crystal  space group  case  theory  remark  result
the gas-phase dissociative ionization e⁻ + Si(OMe)2(OtBu) → Si(OMe)2 + OtBu⁺ (rearranged) + 2 e⁻  -  -  ωB97M-V//ωB97X-D3(BJ)  not checked against measurements  thermochemical threshold energy at 0 K 8.53 eV
β-Si3N4(0001) with 6.0 F and 6.0 NH per nm²  -  C atom (in C4H12HfO4; bonded to 3 H and O; C-O 1.39 Å; one of 3 alike) of reacted Hf(OMe)4 (turned into C4H12FHfO4 (with F from the slab, on Si)), adsorption density 0.67 nm⁻²  HSE06 ΔSCF on r2SCAN+rVV10 geometries  not checked against measurements; other products may be lower  core-level C 1s binding-energy shift (relative to C bonded to 3 H and O in gaseous Hf(OMe)4) -0.62 eV
amorphous InGaZnO4 (cooled at 3 K/ps)  -  O atom (bonded to 1 In, 1 Ga and 1 Zn; 3.24 Å from the defect) at interstitial H (charge +1; as a hydroxyl; nearest metals In at 2.3 Å, Zn at 2.4 Å, Zn at 2.4 Å, Ga at 2.7 Å and In at 2.8 Å)  DFT-r2SCAN  such values missed their lab check; a learned potential made the glass; includes a lasting rearrangement of the glass  quadrupole coupling C_Q of ¹⁷O 5.67 MHz; field-gradient asymmetry η 0.61
amorphous Ta2O5 with 4.7 OH per nm²  -  reaction BuSH → SBu* + H* (by S-H scission; BuSH = butanethiol), 1.27 nm² cell, gas at 10 Pa  transition-state theory on HSE06-D3(BJ)//r2SCAN+rVV10  r2SCAN+rVV10 missed its lab check on sticking probabilities; one patch of a glass that a learned potential made; the product can fall back, so it assumes a further step that takes 1 s; the slab has a lower form; with estimated vibrations  log10 of the net rate per site in s⁻¹, ignoring competing reactions (150 °C) -6.0; log10 of the net rate per site in s⁻¹, ignoring competing reactions (250 °C) -6.7; log10 of the net rate per site in s⁻¹, ignoring competing reactions (350 °C) -8.0; log10 of the net rate per site in s⁻¹, ignoring competing reactions (450 °C) -8.9
the gas-phase dissociative ionization e⁻ + V(OiPr) → V + OiPr⁺ (rearranged) + 2 e⁻  -  -  B2GP-PLYP-D3(BJ)//ωB97X-D3(BJ)  not checked against measurements; a ground state's spin is unsure  thermochemical threshold energy at 0 K 9.42 eV
wurtzite GaN with Mg on 16.7% of the cation sites and Si on 16.7% of the cation sites  -  (0001) film at +2% biaxial strain, one quasi-random Ga32Mg8Si8N48 cell, single domain  r2SCAN+rVV10  -  clamped-ion piezoelectric constant e33 -0.63 C/m²; internal-strain part of the piezoelectric constant e33 1.86 C/m²; clamped-ion elastic constant C33 429 GPa
indium zinc oxide (amorphous, 1 In per 2 Zn)  -  O atom (of those within 4 Å) whose 1s level changes most at interstitial H (charge -1)  HSE06 ΔSCF on r2SCAN geometries  not checked against measurements; a learned potential made the glass; without the cell's charged background, about 0.2 eV higher per unit of positive charge; some sites may ionize in a larger cell; some sites aren't minima in HSE06; some sites include a lasting rearrangement of the glass; most sites probably have a lower form  core-level O 1s binding-energy shift (relative to its element's mean in the defect-free film, mean over 8 sites) -0.10 eV; core-level O 1s binding-energy shift (relative to its element's mean in the defect-free film, lowest of 8 sites) -0.53 eV; core-level O 1s binding-energy shift (relative to its element's mean in the defect-free film, highest of 8 sites) 0.34 eV
gas-phase DEA channel La(SiH3)3 + e⁻ → La(SiH3)2 + SiH3⁻  -  -  CCSD(T)//ωB97X-D3(BJ)  not checked against measurements  thermochemical threshold energy at 0 K 0.94 eV
fully Cl-covered Ge(111) (one terminal Cl per top Ge)  -  surface Ge atom (bonded to Cl and 3 Ge; 2.2 Å below the surface's top heavy atom; one of 9 alike)  r2SCAN on r2SCAN+rVV10 geometries  -  Bader charge of Ge (ground state) 0.51 e; Bader charge of Ge (with the core hole, counting its charge) 0.24 e
isolated Zn atom on substrate-free 1H-WSe2 single layer with two side-by-side through-thickness Se divacancies  -  -  HSE06+rVV10 on r2SCAN+rVV10 geometries  the same calculation in r2SCAN+rVV10 missed its lab check  binding energy (at its deepest site, against the free atom, positive if bound) 1.52 eV; energy relative to the free atom (at the transition state for passing through) -0.52 eV; energy relative to an adatom on the pristine sheet (at its deepest site) -1.30 eV; energy relative to an adatom on the pristine sheet (at the transition state for passing through) -0.30 eV
SiO2 with an underlying Si3N4 layer  -  N atom (bonded to 1 H at 1.01 Å and 2 Si at 1.67 to 1.68 Å; 6.7 Å into the amorphous Si3N4 from the interface) in a stack  DFT-HSE06  one small model of the interface  intrinsic-atomic-orbital (IAO) charge of N (ground state) -1.05 e
corundum (Al2O3)  -  copper atom occupying an aluminum lattice site (Cu_Al), charge 0, spin 1, about C3 symmetry, nucleus: O with 3 Al at 1.84 to 1.95 Å and 1 Cu at 1.93 Å, 1.93 Å from the atom with the most spin, mean of 3 alike  DFT-HSE06  -  principal ¹⁷O hyperfine value (smallest in size) -14.2 MHz; principal ¹⁷O hyperfine value (middle in size) -14.3 MHz; principal ¹⁷O hyperfine value (largest in size) -53.3 MHz; core-polarization part of the isotropic ¹⁷O hyperfine coupling 10.0 MHz
the gas-phase dissociation AlCl(NH2)2 → AlCl(NH2) + NH2  -  -  PBE0-D3(BJ)//ωB97X-D3(BJ)  not checked against measurements  bond dissociation energy at 0 K 4.37 eV
Y-doped wurtzite GaN with Y on 8.33% of cation sites  -  (0001) film, +3% biaxial strain, one Ga44Y4N48 SQS, single-domain  r2SCAN+rVV10  this method missed its lab check  piezoelectric constant d33,f of a clamped film (along its normal) 5.29 pm/V
Ru(NH3)2(H2O)4³⁺ (aq)  -  doublet state, octahedral geometry  B3LYP-D4/C-PCM with no outer waters  -  highest harmonic wavenumber 3788 cm-1
bare Ru(0001)  -  reaction [C5H14NSi]* + AlMe3 → Me* + [C5H14NSi]AlMe2* (AlMe3 = trimethylaluminium) at a full inhibitor layer of (dimethylamino)trimethylsilane (bound by SiMe3(NMe2) → SiC5H14N* + ½ H2; 1.9 per nm²), 1.57 nm² cell  optB88-vdW//r2SCAN+rVV10  not checked against measurements; other bonds change too  reaction energy (from the separated reactants to the adsorbed products) -0.85 eV
amorphous In-Ga-Zn oxide (In:Ga:Zn = 3:2:1)  -  In atom (neighbours O at 2.03, 2.05, 2.10 and 2.10 Å; nearest metal Zn at 3.08 Å; 2.24 Å from the defect) at an O vacancy (charge +1; the missing O was bonded to 3 In; nearest metals In at 2.1 Å, In at 2.2 Å, In at 2.3 Å, Ga at 3.0 Å and Ga at 3.4 Å)  DFT-r2SCAN  not checked against measurements; a learned potential made the glass; it may ionize in a larger cell; this method's Ga and In couplings were 30 to 70% too small in two measured radicals; the isotropic part lacks core polarization; this form is never the stable one in HSE06  isotropic ¹¹⁵In hyperfine coupling 303 MHz; principal ¹¹⁵In hyperfine value (smallest in size) 288 MHz; principal ¹¹⁵In hyperfine value (middle in size) 290 MHz; principal ¹¹⁵In hyperfine value (largest in size) 331 MHz
NNb2  P-31m  vacancy-mediated migration of aluminum, Nb sublattice, paired with V_Nb, rich limits at the elemental references or the onset of spontaneous vacancy formation, other compounds not considered  DFT-r2SCAN  this method missed its lab check; diffusion in real samples may be far faster  activation energy of diffusion with equilibrium vacancies (Nb-rich) 5.90 eV; activation energy of diffusion with equilibrium vacancies (N-rich) 4.32 eV
Ge2LaLi  Pnma  r2SCAN-optimized geometry with lattice parameters b < a < c  LAK + Boltzmann transport with a constant mean free path  the same calculation in r2SCAN missed its lab check; so anisotropic that a polycrystal's value can lie far from the mean  apparent carrier density from the size of the mean Hall coefficient at 295 K 2.76 ×10²² cm⁻³; Hall mobility at 295 K per nm of mean free path 0.470 cm²/(V s)
gaseous N,N'-diisopropyl-N'',N''-dimethylguanidine (Hguan)  -  C atom (bonded to H, N and 2 C; C-N 1.45 Å, C-C 1.52 to 1.53 Å), single molecule in vacuum  r2SCAN on r2SCAN+rVV10 geometries  -  Bader charge of C (ground state) 0.47 e; Bader charge of C (with the core hole, counting its charge) -0.70 e
gas-phase DEA channel SiCl2(NiPr2) + e⁻ → SiCl2 + NiPr2⁻  -  -  PBE0-D3(BJ)//ωB97X-D3(BJ)  not checked against measurements  thermochemical threshold energy at 0 K 1.62 eV
the gas-phase reaction MoOCl4 + Si(OCH3)(OSiH3)3 → MoO(OSi(OSiH3)3)Cl3 + CH3Cl  -  second reactant: a molecular model of a methoxy group; surface modeled: silica  transition-state theory with Eckart tunneling on ωB97M-V//ωB97X-D3(BJ)  not checked against measurements  log10 of the reaction probability per collision (100 °C, high-pressure limit) -32.6; log10 of the reaction probability per collision (200 °C, high-pressure limit) -27.2; log10 of the reaction probability per collision (300 °C, high-pressure limit) -23.6; log10 of the reaction probability per collision (400 °C, high-pressure limit) -21.1
the gas-phase dissociative electron attachment e⁻ + GeH2Ph → GeHPh + H⁻  -  -  ωB97M-V//ωB97X-D3(BJ)  not checked against measurements  thermochemical threshold energy at 0 K 1.46 eV
gas-phase reaction P(NEtMe)3 → PH(NEtMe)2 + MeN=CHMe  -  -  CCSD(T)//PBE0-D3(BJ)  not checked against measurements  reaction enthalpy at 298 K 91.6 kJ/mol
gaseous SbH(NHMe)2⁺  -  doublet, cation of: hydridobis(methylamido)antimony  ωB97X-D3(BJ)  -  lowest Hirshfeld spin population on one methylamido ligand 0.00; highest Hirshfeld spin population on one methylamido ligand 0.90
unsupported (011) nanosheet comprising 6 cationic layers of orthorhombic Pca21-Hf0.5Zr0.5O2  -  polar axis [001], Hf planes alternating with Zr planes, 1×2 cell, 1 × (O²⁻ adsorbed on the + face, O²⁻ removed from the − face) per 75 Å² cell  r2SCAN+rVV10  not checked against measurements  surface energy (mean of both faces) 1.87 J/m2; energy relative to the bulk monoclinic (P21/c) phase 768.4 meV per cation; energy of the crystal that it was cut from relative to the bulk monoclinic (P21/c) phase 38.7 meV per cation; energy change from the bare film (per pair of charges put on the faces, negative if favorable) -2.248 eV; vacuum level at the polarization's positive face minus that at its negative face 0.28 eV; change in ionisation energy from the bare film (from the bulk band edge, mean of both faces) -0.61 eV
bare (111)-oriented iridium surface  -  surface Ir atom (bonded to 9 Ir, and to Cl of the adsorbate; level with the adsorbate-free surface's top heavy atom; one of 6 alike) beside reacted SnCl4 (split into Cl3Sn (on Ir) and Cl (on Ir)), adsorption density 0.98 nm⁻²  r2SCAN on r2SCAN+rVV10 geometries  other products may be lower  Bader charge of Ir (ground state) 0.05 e; Bader charge of Ir (with the core hole, counting its charge) -0.11 e; range of the initial-state Ir 4f7/2 shifts over the like atoms (highest less lowest) 0.17 eV
Pd2Si3Y3  Cmcm  r2SCAN-relaxed structure, a < b < c  DFT-PBEsol  -  mean Fermi velocity 4.04 ×10⁵ m/s
gaseous bis(acetylacetonato)nickel (Ni(acac)2)  -  Ni atom (bonded to 4 O), single molecule in vacuum  r2SCAN ΔSCF on r2SCAN+rVV10 geometries  its lab check passed, but lacked some of these elements; functionals disagree widely; less sure for a transition metal in a compound  core-level Ni 2p3/2 binding-energy shift (relative to Ni bonded to 4 C in gaseous Ni(CO)4) -2.03 eV; initial-state part of the Ni 2p3/2 shift (relative to Ni bonded to 4 C in gaseous Ni(CO)4) -2.47 eV; final-state (screening) part of the Ni 2p3/2 shift (relative to Ni bonded to 4 C in gaseous Ni(CO)4) 0.44 eV
CsCl-type CaTl  Pm-3m  r2SCAN-relaxed structure  LAK + Boltzmann transport with a constant mean free path  the same calculation in r2SCAN missed its lab check  ordinary weak-field Hall coefficient at 295 K (negative if electron-like) 0.492 ×10⁻¹⁰ m³/C
Cu_Ga-H complex near the a-Al2O3/a-InGaZnO4 interface  -  1.9 angstroms inside the InGaZnO4 (amorphous) from interface 1  DFT-HSE06  one site in one model; includes a wider rearrangement of the stack; its depth differs with its charge; not checked against measurements  binding energy (positive if bound) relative to a free H atom (charge +2 before and after) 3.83 eV; binding energy (positive if bound) relative to a free H atom (charge +1 before and after) 4.32 eV; binding energy (positive if bound) relative to a free H atom (Fermi level at the VBM of amorphous InGaZnO4) 4.87 eV
amorphous phase of In-Ga-Zn-O with 4:2:3 cation stoichiometry  -  Ga atom (bonded to 4 O; 3.78 Å from the defect) (the higher in coupling of 2 such) at an O vacancy (charge 0; the missing O was bonded to 2 In and 1 Ga; nearest metals Ga at 1.4 Å, In at 1.8 Å, In at 2.3 Å, Zn at 2.7 Å and Zn at 3.4 Å)  HSE06 on r2SCAN geometries  such values missed their lab check; a learned potential made the glass  quadrupole coupling C_Q of ⁷¹Ga 18.3 MHz